DFT results

Compound & Space group & Case & Theory & Surface energy [J/m²] \\
\hline
FeCo4Ga3(104) slab & P4/mmm, tetragonal & - & r2SCAN & 1.9 \\
Fe3GaSi2(21-30) slab & P6/mmm, hexagonal & - & r2SCAN & 2.1 \\
La8Ag7CuO16(-121) slab & P-1, triclinic & - & r2SCAN & 0.6 \\
Hf2ZnSb3(001) slab & P-4m2, tetragonal & - & r2SCAN & 0.7 \\
HfBeBi & P4/nmm & (001) surface & r²SCAN+rVV10 & 0.2 \\
ilmenite NiTiO3(10-17) slab & R-3, rhombohedral & - & r2SCAN & 1.1 \\
LuPt2Cu3(10-14) slab & R3m, rhombohedral & - & r²SCAN+rVV10 & 2.0 \\
Mg16OTe8S7(100) slab & I-4, tetragonal & - & r2SCAN & 0.6 \\
Mg3Zn12SnTe16(001) slab & I-4m2, tetragonal & - & r2SCAN & 0.4 \\
BiGa26N27(100) slab & Fm-3m, cubic & - & r2SCAN & 0.5 \\
lautite (CuAsS) & - & (201) slab & r2SCAN & 0.5 \\
LaGeBi(151) slab & Cmcm, orthorhombic & - & r2SCAN & 0.7 \\